First-principles data

crystal	functional	remark	adatom binding energy relative to the free atom (negative = bound) [eV]
isolated Cu adatom on Cu(111) with 0.25 ML of W substituted into the surface layer	r2SCAN+rVV10	this method missed its lab check on metal adatoms; the added element's arrangement is assumed	-3.379
isolated Rh adatom on Rh(111) with 0.25 ML of Al substituted into the surface layer	r2SCAN+rVV10	this method missed its lab check on metal adatoms; the program warned about an electronic state; the slab's magnetism may be an artefact; the added element's arrangement is assumed	-4.426
single Cu adatom on Mo(110) with Ru in a quarter of its top layer	r2SCAN+rVV10	this method missed its lab check on metal adatoms; the added element's arrangement is assumed	-3.811
one Ru atom adsorbed on two Pt monolayers grown pseudomorphically on Ir(111)	r2SCAN+rVV10	this method missed its lab check on metal adatoms; the added element's arrangement is assumed	-4.377
isolated Ru adatom on 1 ML pseudomorphic Ni/Ru(0001)	PBEsol	the same calculation in r2SCAN+rVV10 missed its lab check on metal adatoms; the adatom is metastable, as it's lower once it enters or rearranges the surface; it's partly embedded in the top layer; the added element's arrangement is assumed	-5.904
single Ru adatom on monolayer MoS2 under 3% of biaxial tension	HSE06+D3(BJ)//r2SCAN+rVV10	the same calculation in r2SCAN+rVV10 missed its lab check on metal adatoms	-2.871
Pt/Pt(1 ML)/W(110) with the overlayer pseudomorphic, single adatom	r2SCAN+rVV10	this method missed its lab check on metal adatoms; the added element's arrangement is assumed	-4.870
one adsorbed Rh atom on an Ta(110) substrate	r2SCAN+rVV10	this method missed its lab check on metal adatoms	-6.775